First-principles data

a-Si3N4 with 4.3 NH2/nm² and 4.3 NH/nm², reaction N-H* + Mo(NMe2)4 → N-Mo(NMe2)3* + HNMe2 (Mo(NMe2)4 = tetrakis(dimethylamido)molybdenum), A = 1.16 nm² per cell by optB88-vdW//r²SCAN+rVV10 (remark: r2SCAN+rVV10 missed its lab check on barriers; its edge-sharing tetrahedra may be unusually reactive; one patch of a glass that a learned potential made; the slab has a lower form) -> energy of the transition state with respect to the separated reactants -0.28 eV
methylated a-SiO2 (SiOCH model) with 2.8 Si-CH3 and 1.4 OH per nm², reaction O-H* + Ru(EtCp)(dmpd) → O-Ru(EtCp)* + Hdmpd (Ru(EtCp)(dmpd) = (2,4-dimethylpentadienyl)(ethylcyclopentadienyl)ruthenium) at a full inhibitor layer of (dimethylamino)trimethylsilane (bound by SiMe3(NMe2) + H* → SiC3H9* + C2H7N; 0.7 per nm²), A = 1.45 nm² per cell by optB88-vdW//r²SCAN+rVV10 (remark: not checked against measurements; one patch of a glass that a learned potential made; the slab may have a lower form; the top may be a constrained point on the way into the layer) -> energy of the transition state with respect to the separated reactants 0.74 eV, inhibitor-induced shift in transition-state energy (inhibited minus uninhibited surface, each at its best site) 0.62 eV
amorphous Al2O3 with 7.2 OH/nm², reaction O-H* + Hf(OtBu)4 → O-Hf(OtBu)3* + tBuOH (Hf(OtBu)4 = tetrakis(tert-butoxo)hafnium), A = 2.22 nm² per cell by optB88-vdW//r²SCAN+rVV10 (remark: r2SCAN+rVV10 missed its lab check on barriers; an approximate top, which may be no true saddle; one patch of a glass that a learned potential made; other bonds change too; the slab has a lower form) -> energy of the transition state with respect to the separated reactants -2.09 eV
bare Ru(0001) surface, reaction HfCp(NMe2)3 → Hf(C5H5)(NMe2)2* + NMe2* (HfCp(NMe2)3 = (cyclopentadienyl)tris(dimethylamido)hafnium) at a full inhibitor layer of butanoic acid (bound by nPrCOOH → C4H7O2* + ½ H2; 6.3 per nm²), A = 1.57 nm² per cell by rev-vdW-DF2//r²SCAN+rVV10 (remark: not checked against measurements; a surface atom is drawn up, over an unknown barrier; an inhibitor lifts off the surface, over an unknown barrier; from a constrained structure, not a true saddle; includes a rearrangement of the surface; its electronic state is in doubt; the inhibitors move aside, over an unknown barrier) -> energy of the transition state with respect to the separated reactants 5.71 eV, transition-state energy relative to the adsorbed state 6.24 eV, inhibitor-induced shift in transition-state energy (inhibited minus uninhibited surface, each at its best site) 7.48 eV
bare W(110) surface, reaction MoCl5 → MoCl4* + Cl* at a full inhibitor layer of methanesulfonic acid (bound by MeSO3H → CH3SO3* + ½ H2; 6.1 per nm²), A = 1.48 nm² per cell by r²SCAN+rVV10 (remark: not checked against measurements; from a constrained structure, not a true saddle) -> energy of the transition state with respect to the separated reactants 2.50 eV, inhibitor-induced shift in transition-state energy (inhibited minus uninhibited surface, each at its best site) 9.26 eV